Calculated properties

At the r2SCAN+rVV10 level, NiBi$_{3}$ [No. 62] shows a bulk modulus B$_{0}$ of 40 GPa.